Mg2FeTaO6 (#146), at 300 K; r2SCAN+U; median phonon MFP for thermal transport: 67 nm; thermal-conductivity-weighted median phonon group velocity: 3.8 km s⁻¹; median heat-carrier lifetime: 17 ps
α-Ta5Si3 (I4/mcm); PBEsol + SOC; median phonon energy weighted by contribution to the resistivity at 77 K: 15 meV